Simulation summary

According to DFT-HSE06, orthorhombic LaSi$_{4}$Y$_{3}$ (Amm2) (Amm2 chemical order, 50% hetero-pairs) has a DOS near E$_{F}$ (about ±0.4 eV) of 0.530 states/eV per atom.
According to DFT-r2SCAN, trigonal ordered Sr$_{0.5}$Ca$_{0.5}$O (P-3m1) has a calculated direct band gap of 3.832 eV.